When Sc2Cu3Zn (space group P-3m1, #164) is calculated with PET-OMat-S (machine-learned potential), the elastic constant C44 is 19.43 GPa, the Poisson's ratio (Hill average) is 0.382, the longitudinal speed of sound in a polycrystal is 4.533 km/s, the transverse speed of sound in a polycrystal is 1.984 km/s and the elastic Debye temperature is 266.2 K.